DFT results

[transition-state theory on ωB97M-V//r2SCAN+rVV10] amorphous Si3N4 with 4.3 NH2 and 4.3 NH per nm², reaction CF3COOH → C2O2F3* + H*, 1.16 nm² cell, gas at 10 Pa (remark: r2SCAN+rVV10 missed its lab check on sticking probabilities; its edge-sharing tetrahedra may be unusually reactive; no saddle was found; one patch of a glass that a learned potential made; the product can fall back, so it assumes a further step that takes 1 s; the slab has a lower form): log10(r_net / s⁻¹) per site at 150 °C, competing reactions neglected = 1.4, log10(r_net / s⁻¹) per site at 250 °C, competing reactions neglected = -1.5, log10(r_net / s⁻¹) per site at 350 °C, competing reactions neglected = -3.4, log10(r_net / s⁻¹) per site at 450 °C, competing reactions neglected = -4.8
[transition-state theory on ωB97M-V//r2SCAN+rVV10] methylated amorphous SiO2 (a model of SiOCH), with 2.8 Si-CH3 and 1.4 OH per nm², reaction OH* + EtSH → SEt* + H2O (EtSH = ethanethiol), 1.45 nm² cell, gas at 10 Pa (remark: r2SCAN+rVV10 missed its lab check on sticking probabilities; one patch of a glass that a learned potential made; the slab may have a lower form; with estimated vibrations): log10(r_net / s⁻¹) per site at 150 °C, competing reactions neglected = -14.6, log10(r_net / s⁻¹) per site at 250 °C, competing reactions neglected = -11.9, log10(r_net / s⁻¹) per site at 350 °C, competing reactions neglected = -10.0, log10(r_net / s⁻¹) per site at 450 °C, competing reactions neglected = -8.7
[transition-state theory on optB88-vdW//r2SCAN+rVV10] Cu(111) (clean surface), reaction HfCl4 → HfCl3* + Cl* at a full inhibitor layer of butylphosphonic acid (bound by BuPO3H2 → PC4H10O3* + ½ H2; 5.4 per nm²), 1.48 nm² slab cell, gas phase at 10 Pa (remark: not checked against measurements; from a constrained structure, not a true saddle; the final products' energy is unknown; the inhibitors move aside, over an unknown barrier; the top may be a constrained point on the way into the layer; with estimated vibrations): log10(r_net / s⁻¹) per site at 150 °C, competing reactions neglected = -36.0, log10(r_net / s⁻¹) per site at 250 °C, competing reactions neglected = -29.1, log10(r_net / s⁻¹) per site at 350 °C, competing reactions neglected = -24.3
[transition-state theory on rev-vdW-DF2//r2SCAN+rVV10] bare Ru(0001), reaction Ru(EtCp)2 → C14H17Ru* + H* (by C-H scission; Ru(EtCp)2 = bis(ethylcyclopentadienyl)ruthenium) at a full inhibitor layer of (dimethylamino)trimethylsilane (bound by SiMe3(NMe2) → SiC5H14N* + ½ H2; 1.9 per nm²), 1.57 nm² cell, gas at 10 Pa (remark: not checked against measurements; assumes that the H is carried off; from a constrained structure, not a true saddle; the inhibitors move aside, over an unknown barrier; the top may be a constrained point on the way into the layer; with estimated vibrations): log10(r_net / s⁻¹) per site at 150 °C, competing reactions neglected = -2.7, log10(r_net / s⁻¹) per site at 250 °C, competing reactions neglected = -2.6, log10(r_net / s⁻¹) per site at 350 °C, competing reactions neglected = -2.5
[transition-state theory on optB88-vdW//r2SCAN+rVV10] W(110) (clean surface), reaction [C5H7O2]* + Ru(tmm)(CO)3 → [C5H7O2]Ru(tmm)(CO)2* + CO (Ru(tmm)(CO)3 = tricarbonyl(trimethylenemethane)ruthenium) at a full inhibitor layer of acetylacetone (enol) (bound by Hacac → C5H7O2* + ½ H2; 2.7 per nm²), 1.48 nm² slab cell, gas phase at 10 Pa (remark: not checked against measurements; a higher saddle may lie on the way; from a constrained structure, not a true saddle; the top may be a constrained point on the way into the layer; with estimated vibrations): log10(r_net / s⁻¹) per site at 150 °C, competing reactions neglected = -28.6, log10(r_net / s⁻¹) per site at 250 °C, competing reactions neglected = -23.9, log10(r_net / s⁻¹) per site at 350 °C, competing reactions neglected = -20.7
[transition-state theory on optB88-vdW//r2SCAN+rVV10] a-HfO₂ (6.7 OH/nm²), reaction O-H* + MoCl5 → O-MoCl4* + HCl at a full inhibitor layer of acetic acid (bound by AcOH + OH* → C2H3O2* + H2O; 6.7 per nm²), less one molecule per cell,, 1.19 nm² slab cell, gas phase at 10 Pa (remark: not checked against measurements; a surface atom is drawn up, over an unknown barrier; from a constrained structure, not a true saddle; one patch of a glass that a learned potential made; other bonds change too; with estimated vibrations): log10(r_net / s⁻¹) per site at 250 °C, competing reactions neglected = -16.7, log10(r_net / s⁻¹) per site at 400 °C, competing reactions neglected = -13.4, log10(r_net / s⁻¹) per site at 550 °C, competing reactions neglected = -11.3
[transition-state theory on rev-vdW-DF2//r2SCAN+rVV10] a-Al₂O₃ (7.2 OH/nm²), reaction C2H3O2* + H2O → AcOH + OH* at a full inhibitor layer of acetic acid (bound by AcOH + OH* → C2H3O2* + H2O; 5.4 per nm²), 1.11 nm² slab cell, gas phase at 10 Pa (remark: r2SCAN+rVV10 missed its lab check on layers' densities and losses; a higher saddle may lie on the way; one patch of a glass that a learned potential made; the loss may only thin the layer; the slab has a lower form; the top comes before the co-reactant splits; with estimated vibrations): log10(r_net / s⁻¹) per site at 150 °C, competing reactions neglected = -5.9, log10(r_net / s⁻¹) per site at 250 °C, competing reactions neglected = -4.6, log10(r_net / s⁻¹) per site at 350 °C, competing reactions neglected = -3.8, log10(r_net / s⁻¹) per site at 450 °C, competing reactions neglected = -3.2
[transition-state theory on rev-vdW-DF2//r2SCAN+rVV10] bare TiN(100), reaction RuO4 → RuO3* + O* at a full inhibitor layer of pyrrole (bound by pyrrole → C4H4N* + ½ H2; 3.9 per nm²), less one molecule per cell,, 1.78 nm² cell, gas at 10 Pa (remark: not checked against measurements; an unconfirmed saddle; other bonds change too; the inhibitors move aside, over an unknown barrier; with estimated vibrations): log10(r_net / s⁻¹) per site at 150 °C, competing reactions neglected = 4.3, log10(r_net / s⁻¹) per site at 250 °C, competing reactions neglected = 4.3, log10(r_net / s⁻¹) per site at 350 °C, competing reactions neglected = 4.2
[transition-state theory on r2SCAN+rVV10] bare Mo(110), reaction MoOF4 → MoOF3* + F*, 1.12 nm² cell, gas at 10 Pa (remark: this method missed its lab check on sticking probabilities; an upper limit; no saddle was found): log10(r_net / s⁻¹) per site at 150 °C, competing reactions neglected = 4.3, log10(r_net / s⁻¹) per site at 250 °C, competing reactions neglected = 4.2, log10(r_net / s⁻¹) per site at 350 °C, competing reactions neglected = 4.2, log10(r_net / s⁻¹) per site at 450 °C, competing reactions neglected = 4.2